First-principles data

hybrid DFT (HSE06) gives C on O's site next to W on Hf's site in monoclinic HfO2 in P21/c (charge +1, spin 1/2, on the O site with 4 Hf at a mean 2.20 Å, about C1 symmetry, nucleus: W with 6 O at 1.89 to 2.25 Å and 1 C at 1.91 Å, part of the defect, 1.91 Å from the atom with the most spin) (remark: transition-metal guests' couplings missed their lab check; this charge is never the stable one; the PAW potential made test molecules' isotropic parts too large; the isotropic part lacks core polarization; in a test radical the isotropic part was over 25% off the all-electron value) a principal ¹⁸³W hyperfine coupling constant (smallest in magnitude) of -14.4 MHz, a tungsten-183 principal hyperfine parameter (middle by magnitude) of -23.4 MHz and a ¹⁸³W hyperfine coupling A_zz (principal component with the largest absolute value) of -25.9 MHz.